DFT results

| compound | space group | system | theory | remark | result |
|---|---|---|---|---|---|
| zirconium tantalum sulfide (Zr3TaS8) | R-3m, No. 166 | nanosheet, 2 layers | HSE06+D3(BJ) | - | near-Fermi-level density of states (DOS, window half-width ≈ 0.2 eV) 0.319 states/eV per atom |
| Zn2HfO4 | Imma | neutral Zn vacancy (4-fold site), 28-atom cell | r²SCAN | doubtful | total magnetic moment per cell 2 μB |
| tantalum niobium phosphide (TaNb7P8) | Cmm2, No. 35 | neutral Ta-on-Nb antisite (site 3 of 4), 32-atom cell, from the pure elements | PET-OMat-S (machine-learned potential) | - | energy of formation 0.12 eV |
| HfZrGa2 intermetallic | C2, No. 5 | neutral vacancy on the Ga sublattice (next to 2 Ga, 5 Hf and 2 Zr), 32-atom cell | HSE | - | near-Fermi-level density of states (DOS, window half-width ≈ 0.4 eV) 0.475 states/eV per atom |
| CoCl3 (cobalt(III) chloride) | R-3, No. 148 | nanosheet, 2 layers | DFT-LDA | - | electron affinity 5.66 eV |
| vanadium titanium molybdenum oxide (V2TiMoO8) | Cmm2, No. 35 | (010) surface, 9.9 Å film | GGA-PBEsol | - | near-Fermi-level density of states (DOS, window half-width ≈ 0.2 eV) 0.460 states/eV per atom; spin polarization near the Fermi level 60.54 %; largest atomic spin magnetic moment 1.220 μB |
| RhPt2CuNi4 intermetallic | I4/mmm, No. 139 | - | MACE-MPA-0 (machine-learned potential) | - | C44 126.2 GPa; max. Γ phonon freq. (computed cell) 253.9 cm⁻¹; mixing energy relative to RhPt2Cu5 and RhPt2Ni5 in the I4/mmm structure -4.586 meV/atom; Poisson's ratio νH in the Hill approximation 0.313; longitudinal sound speed in the polycrystalline material 5.117 km/s; speed of sound (shear waves, polycrystal) 2.671 km/s |
| rock-salt ScSe | Fm-3m | Te substituting for Se, 1 in 16 | r²SCAN | - | a-axis length 5.492 Å; ⟨dNN⟩ (dopant site, 6-fold coordination) 2.899 Å; volumetric strain based on volume per atom 1.664 % |
| silver zinc manganese sulfide (AgZn2MnS4) | I-42m, No. 121 | In-on-Zn substitution, 1 in 8 | GGA-PBEsol | - | near-Fermi-level density of states (DOS, window half-width ≈ 0.4 eV) 0.268 states/eV per atom; spin polarization near the Fermi level 99.36 %; total magnetic moment per cell 17 μB; largest atomic spin magnetic moment 3.685 μB |
| lithium niobate-type magnesium titanate | - | Mo-on-Ti substitution, 1 in 8 | GGA-PBEsol | - | total magnetic moment per cell 1.999 μB; largest atomic spin magnetic moment 1.359 μB |
| titanium ruthenium silicide (TiRu5Si4) | P4/mmm, No. 123 | (101) surface, 5.8 Å film | r2SCAN+D3(BJ)-ATM | - | electron work function 4.34 eV |
| Co2ZrBSi | I4mm, No. 107 | Ga-on-B substitution, 1 in 5 | HISS | - | near-Fermi-level density of states (DOS, window half-width ≈ 0.4 eV) 0.253 states/eV per atom |
| Cd3Hg2SeTe4 | R3m | (11-20) surface, 6.8 Å film | N12-SX | - | electron affinity 3.57 eV |
| MgAu5Cu4 intermetallic | P4/mmm, No. 123 | (101) surface, 12.4 Å film | HSE | - | electron work function 4.35 eV |
| tin platinum sulfide (Sn2PtS6) | - | nanosheet | GAM | - | electron affinity 4.78 eV |
| Rh2NiAl3 intermetallic | P4/mmm, No. 123 | (110) surface, 8.4 Å film | r²SCAN | - | near-Fermi-level density of states (DOS, window half-width ≈ 0.2 eV) 0.404 states/eV per atom |
| AuCu5Sn6 intermetallic | P-31m, No. 162 | (11-20) surface, 7.2 Å film | PET-OMat-S (machine-learned potential) | - | γ_surf 0.65 J m⁻² |
| tin mercury sulfide (Sn2HgS3) | I4/mmm, No. 139 | - | DFT-LDA | - | near-Fermi-level density of states (DOS, window half-width ≈ 0.2 eV) 0.296 states/eV per atom |
| Zn2Cs2STe2 | C2/m, No. 12 | (110) surface, 8.2 Å film | DFT-LDA | doubtful: it includes the strain energy of another functional's geometry | γ_surf 0.28 J m⁻² |
| MnFe5Al6 intermetallic | Cmmm, No. 65 | - | r²SCAN | doubtful: it relaxed to a cell whose proportions differ from the given one's by over 8% | near-Fermi-level density of states (DOS, window half-width ≈ 0.4 eV) 0.526 states/eV per atom; spin polarization near the Fermi level -21.72 %; largest atomic spin magnetic moment 3.197 μB |
| hafnium zirconium selenide (Hf3Zr2Se10) | C2/m, No. 12 | - | MACE-MPA-0+D3(BJ) (machine-learned potential) | - | polycrystalline shear modulus in the Voigt-Reuss-Hill approximation 24.68 GPa; Hill-averaged Young's modulus 58.31 GPa; Poisson's ratio νH in the Hill approximation 0.181 |
| CuBS2 | I-42d, No. 122 | Bi-on-Cu substitution, 1 in 8 | r2SCAN+rVV10 | doubtful: the moment doesn't fit the electron count, so bands are partly filled on this k-mesh | total magnetic moment per cell 0.593 μB; largest atomic spin magnetic moment 0.101 μB |
| MnTeMoO6 | P2_12_12, No. 18 | - | r2SCAN+rVV10 | not the ground state | a-axis length 5.092 Å; cell parameter along the b axis 5.278 Å; c-axis lattice parameter 8.874 Å; crystal density 5.215 g/cc; avg. NN distance rNN 1.851 Å; average spacing between neighboring layers 8.873 Å |
| calcium nickel phosphide (CaNi2P4) | Fddd, No. 70 | (010) surface, 4.6 Å film | optPBE-vdW | - | electron work function 4.25 eV |
| In8Te4Se3S | P3m1, No. 156 | - | MN12-SX | - | calculated HOMO-LUMO gap 0.195 eV |
| TaTi3C2N2 | R-3m, No. 166 | (11-20) surface, 6.1 Å film | GGA-PBEsol | - | near-Fermi-level density of states (DOS, window half-width ≈ 0.2 eV) 0.453 states/eV per atom |
| Ir8Rh intermetallic | - | film, in (100) orientation,, about 8 Å thick ({110} on the underlying cubic axes), with Co for the outermost Ir | MS1 | - | near-Fermi-level density of states (DOS, window half-width ≈ 0.2 eV) 1.097 states/eV per atom; spin polarization near the Fermi level -2.83 %; largest atomic spin magnetic moment 2.016 μB |
| Ti8Ta4Co3Ni intermetallic | I4/mmm, No. 139 | - | r²SCAN | - | formation energy from the elements -0.15 eV per atom |
| Tl2TiCl2Br4 | C2/m | (001) surface, 11.7 Å film | HISS+SOC | - | IP 7.70 eV |
| RbScHgBr6 | P312 | (11-20) surface, 14.1 Å film | GGA-PBEsol | - | calculated Eg^dir 2.357 eV |
| Ba3SeF3 | R-3, No. 148 | As-on-Se substitution, 1 in 4 | r²SCAN | - | a-axis length 7.759 Å; c-axis lattice parameter 22.55 Å; ⟨dNN⟩ (dopant site, 6-fold coordination) 3.218 Å; volumetric strain based on volume per atom 0.368 % |
| FrLi2As | Pmmn | (010) surface, 14.1 Å film | r2SCAN+D3(BJ)+SOC | - | IP 2.69 eV |